niobium tetratelluride (C2/c, no. 15), substitutional bismuth impurity at the niobium site (Bi_{Nb}), 1 out of 6 by GGA-PBEsol → substitution energy 2.4 eV
TaMo3Se8 (P-6m2), Te substituting for Se (site 4 of 4), 1 in 24 by LDA (remark: doubtful: it includes the strain energy of another functional's geometry) → substitution energy 0.7 eV
Nb2V3Al (R-3m, no. 166), substitutional tungsten impurity at the vanadium site (W_{V}), 1 out of 12 by r2SCAN+SOC (remark: doubtful: it includes the strain energy of another functional's geometry) → substitution energy 0.0 eV
Ti2NbSi6 (C222), Bi substituting for Si (14-fold site), 1 in 24 by r²SCAN → substitution energy 2.3 eV
LaZnIn (P63mc), Pb substituting for In, 1 in 8 by HSE (remark: doubtful: it includes the strain energy of another functional's geometry) → substitution energy 0.0 eV
hP12-tungsten diboride (P6_3/mmc, no. 194), substitutional tin impurity at the tungsten site (Sn_{W}), 1 out of 16 by GGA-PBEsol → substitution energy 5.4 eV
BaV2P2 (I4/mmm), S substituting for P, 1 in 10 by PET-OMAD-S (machine-learned potential) → substitution energy -0.9 eV
Nb5S4 (I4/m, no. 87), substitutional tellurium impurity at the sulfur site (Te_{S}), 1 out of 12 by r²SCAN → substitution energy 1.7 eV
Ga4NAs2Sb (I-42m, no. 121), substitutional germanium impurity at the nitrogen site (Ge_{N}), 1 out of 4 by LDA (remark: doubtful: it includes the strain energy of another functional's geometry) → substitution energy 1.6 eV
Pt2Al3 (P-3m1, no. 164), substitutional titanium impurity at the platinum site (Ti_{Pt}), 1 out of 18 by r²SCAN → substitution energy 4.0 eV
calcium wolframate (I4_1/a, no. 88), substitutional magnesium impurity at the tungsten site (Mg_{W}), 1 out of 8 by r2SCAN+D3(BJ) → substitution energy 9.0 eV
Hf4AlC2Sb (P-6m2, no. 187), substitutional bismuth impurity at the antimony site (Bi_{Sb}), 1 out of 4 by MACE-MPA-0 (machine-learned potential) → substitution energy 0.6 eV
Zn3S2Se (P-4m2, no. 115), substitutional bismuth impurity at the selenium site (Bi_{Se}), 1 out of 8 by PET-OMat-S (machine-learned potential) → substitution energy 2.9 eV
Co2Zr3Si4 (C2/m, no. 12), substitutional molybdenum impurity at the zirconium site (Mo_{Zr}) (13-fold site), 1 out of 9 by PET-OMAD-S (machine-learned potential) → substitution energy 1.5 eV
In4N2PAs (P1), S substituting for N (site 1 of 2), 1 in 8 by r²SCAN → substitution energy -2.4 eV
K2ScRuO6 (Fm-3m, no. 225), substitutional lanthanum impurity at the scandium site (La_{Sc}), 1 out of 4 by r2SCAN+SOC → substitution energy 2.1 eV
TaCrGaC (P-6m2, no. 187), substitutional tungsten impurity at the tantalum site (W_{Ta}), 1 out of 8 by HSE → substitution energy 1.2 eV
Pb2TiNbO6 (P4/mmm, no. 123), substitutional tin impurity at the lead site (Sn_{Pb}), 1 out of 8 by OFR2 (remark: doubtful: it includes the strain energy of another functional's geometry) → substitution energy 0.5 eV
Hf5AgSn3 (P6_3/mcm, no. 193), substitutional titanium impurity at the hafnium site (Ti_{Hf}) (7-fold site), 1 out of 20 by HSE → substitution energy 0.2 eV
ordered Sc0.5Al0.5N (C2/m, no. 12), substitutional silicon impurity at the aluminum site (Si_{Al}) (site 3 of 3), 1 out of 8 by vdW-DF2 (remark: doubtful: it includes the strain energy of another functional's geometry) → substitution energy 2.9 eV
K2SnHfSe4 (P2/m, no. 10), substitutional indium impurity at the tin site (In_{Sn}), 1 out of 4 by PET-MAD-S 1.6 (machine-learned potential) → substitution energy -0.3 eV
SiTe (R-3m), Al substituting for Si, 1 in 14 by HSE (remark: doubtful: it includes the strain energy of another functional's geometry) → substitution energy -0.9 eV
Ti6Ir7Al16 (Fm-3m, no. 225), substitutional zinc impurity at the aluminum site (Zn_{Al}) (13-fold site), 1 out of 16 by r2SCAN+D3(BJ)-ATM+SOC → substitution energy 1.1 eV
Ba2NiSi3 (P-62m, no. 189), substitutional antimony impurity at the silicon site (Sb_{Si}) (site 1 of 2), 1 out of 18 by r2SCAN+SOC (remark: doubtful: it includes the strain energy of another functional's geometry) → substitution energy -0.2 eV